DFT (r2SCAN) run on Se-substituted GaAs (F-43m, 3.12% Se occupancy on the As site, 6.9×10²⁰ cm⁻³), periodic neutral impurities, r2SCAN lattice of the undoped host, spin-orbit coupling neglected (remark: the same calculation in HSE06 missed its lab check) finished: ΔEBM (pristine host, rigid-band model, equal electron density) = 0.798 eV, optical mass for the same number of electrons added to the frozen bands of the undoped host = 0.198 m0, unscreened free-carrier plasma energy from rigid filling of the undoped host's conduction bands to the same electron concentration = 2.19 eV
transition-state theory on CCSD(T)//PBE0-D3(BJ) run on gas-phase reaction Si(OEt)4 → SiH(OEt)3 + MeCHO (remark: not checked against measurements) finished: log10 k_uni (s⁻¹) in the high-pressure limit at 200 °C = -21.3, log10 k_uni (s⁻¹) in the high-pressure limit at 300 °C = -15.2, log10 k_uni (s⁻¹) in the high-pressure limit at 400 °C = -10.9
RPBE//rev-vdW-DF2 run on CH2C(C)C(C)CH2 on O-precovered Ru(0001) (11.8 O/nm²), slab area 1.02 × 10⁻¹⁴ cm² per cell (remark: the same calculation in rev-vdW-DF2 missed its lab check on clean surfaces) finished: formation energy relative to CH4(g) and H2(g) = 9.79 eV, adsorption energy relative to that on the clean surface (positive = destabilized) = 2.28 eV
a collision-limit estimate on ωB97M-V//PBE0-D3(BJ) run on the gas-phase reaction Cu(dmp)2 → Cu(dmp) + dmp, dmp: 3-dimethylaminopropyl (remark: not checked against measurements) finished: upper-bound log10 k(p→∞) at 200 °C, with k in s⁻¹ = -0.7, upper-bound log10 k(p→∞) at 300 °C, with k in s⁻¹ = 3.2, upper-bound log10 k(p→∞) at 400 °C, with k in s⁻¹ = 6.0
transition-state theory with Eckart tunneling on PBE0-D3(BJ)//ωB97X-D3(BJ) run on formation of SiCl3 and OH from SiHCl3 and a free O atom via gas-phase abstraction finished: log10 k_HPL at 100 °C (k in cm³/molecule/s) = -10.1, log10 k_HPL at 200 °C (k in cm³/molecule/s) = -10.3, log10 k_HPL at 300 °C (k in cm³/molecule/s) = -10.5, log10 k_HPL at 400 °C (k in cm³/molecule/s) = -10.5
LAK on r²SCAN geometries run on amorphous gallium zinc oxide with an atomic Ga:Zn ratio of 1:2, Zn atom (bonded to 4 O; 3.42 Å from the defect) at an O vacancy holding two H (charge +2; as one H on metal and a hydroxyl; the missing O was bonded to 2 Ga and 1 Zn; nearest metals Ga at 1.8 Å, Ga at 1.9 Å, Zn at 2.3 Å, Zn at 2.7 Å and Zn at 3.6 Å) (remark: such values missed their lab check; a learned potential made the glass) finished: QCC C_Q for Zn-67 = -17.7 MHz
DFT (r2SCAN) run on a-InGaZnO4 (low density, 5.53 g/cc), O atom (bonded to 3 In and 1 Ga; 3.01 Å from the defect) at interstitial H (charge +1; as a hydroxyl; nearest metals Ga at 2.3 Å, In at 2.8 Å, In at 2.9 Å, In at 3.2 Å and In at 3.3 Å) (remark: not checked against measurements; a learned potential made the glass; without the cell's charged background, about 0.2 eV higher per unit of positive charge; with the core hole its sign may differ) finished: O 1s binding energy shift in the initial-state approximation, relative to the O mean in the pristine film = 0.24 eV, initial-state O 1s core-level binding energy shift relative to the same atom in the defect-free structure = 0.24 eV
B2GP-PLYP-D3(BJ)//ωB97X-D3(BJ) run on dissociative electron capture by gaseous SiFClBr2 to give SiFClBr⁻ and atomic bromine (remark: not checked against measurements) finished: thermochemical threshold at 0 K = 1.11 eV